Simulation summary

At the PBEsol on HSE06 geometries level, the complex formed by B incorporated on the Si sublattice and Al incorporated on the Si sublattice in 4H-SiC (4H polytype, charge -1, spin 1/2, on the hexagonal site of Si and the quasi-cubic site of Si, about Cs symmetry, nucleus: C with 4 Si at 1.88 to 1.89 Å, 2.95 Å from the atom with the most spin) shows an isotropic ¹³C hyperfine coupling constant of 9.74 MHz, a ¹³C anisotropic hyperfine parameter b (A∥ = a + 2b) of 4.04 MHz and an integrated spin magnetization in the atom's Voronoi volume of 0.038 electrons.